Simulation summary

gas-phase abstraction Cu(P(CH3)3)(acac) + NH2 → Cu(CH3C(O)CHC(CH2)O)(P(CH3)3) + NH3, acac: acetylacetonate; r2SCAN-D4//ωB97X-D3(BJ) (remark: the same calculation in ωB97M-V missed its lab check on activation energies); enthalpy barrier at 298 K with respect to the free reactants on the doublet potential energy surface 1.6 kJ mol⁻¹